Calculated properties

PBEsol (partly with r2SCAN force constants) + T-matrix and Boltzmann transport predicts that a substitutional scandium impurity at the aluminum site (Sc_Al) in α-Al2O3 (charge -1, 1 unpaired electron, no free-carrier scattering, averaged over directions) (remark: the same calculation in r2SCAN missed its lab check on dopants that give free carriers; the defect's scattering is probably a little low; leaves out scattering by the defect's spin or reorientation; sensitive to a small gap between the defect's levels) has a lattice thermal conductivity at room temperature for a defect concentration of 1 × 10¹⁷ cm⁻³ of 36.5 W/m·K, a κ_ph (T = 300 K, n_def = 1 × 10¹⁸ cm⁻³) of 36.4 W/m·K, a κ_ph (T = 300 K, n_def = 1 × 10¹⁹ cm⁻³) of 35.7 W/m·K, a lattice contribution to the thermal conductivity at room temperature with 1 × 10²⁰ defects per cm³ of 31.2 W/m·K and a lattice thermal conductivity κ_L (300 K, 1e21 defects/cm³) of 19.7 W/m·K.
HSE06 (partly with r2SCAN force constants) + T-matrix and Boltzmann transport gives a substitutional lead impurity at the silicon site (Pb_Si) in beta-Si3N4 (neutral, averaged over directions) (remark: the same calculation in r2SCAN missed its lab check; rough, as it's largely extrapolated to long waves; this method makes the pure crystal's conductivity far too high) a lattice thermal conductivity κ_L (300 K, 1e21 defects/cm³) of 14.8 W/m·K.
r2SCAN + T-matrix and Boltzmann transport gives Al on C's site in 4H-SiC (P63mc) (4H polytype, hexagonal (h) C site, charge +3, 2 unpaired electrons, Al relaxed off the site, like an interstitial beside a vacancy, no free-carrier scattering, averaged over directions) (remark: this method missed its lab check on dopants that give free carriers; the defect's scattering is probably a little low; leaves out scattering by the defect's spin or reorientation) a lattice thermal conductivity at room temperature for a defect concentration of 1 × 10¹⁷ cm⁻³ of 425 W/m·K, a κ_ph (T = 300 K, n_def = 1 × 10¹⁸ cm⁻³) of 402 W/m·K, a κ_ph (T = 300 K, n_def = 1 × 10¹⁹ cm⁻³) of 303 W/m·K and a lattice contribution to the thermal conductivity at room temperature with 1 × 10²⁰ defects per cm³ of 154 W/m·K.
HSE06 (partly with r2SCAN force constants) + T-matrix and Boltzmann transport gives a substitutional cobalt impurity at the aluminum site (Co_Al) in w-AlN (charge +1, 5 unpaired electrons, no free-carrier scattering, averaged over directions) (remark: the same calculation in r2SCAN missed its lab check on dopants that give free carriers; the defect's scattering is probably a little low; leaves out scattering by the defect's spin or reorientation) a lattice thermal conductivity at room temperature for a defect concentration of 1 × 10¹⁷ cm⁻³ of 340 W/m·K, a κ_ph (T = 300 K, n_def = 1 × 10¹⁸ cm⁻³) of 336 W/m·K, a κ_ph (T = 300 K, n_def = 1 × 10¹⁹ cm⁻³) of 304 W/m·K, a lattice contribution to the thermal conductivity at room temperature with 1 × 10²⁰ defects per cm³ of 191 W/m·K and a lattice thermal conductivity κ_L (300 K, 1e21 defects/cm³) of 76.8 W/m·K.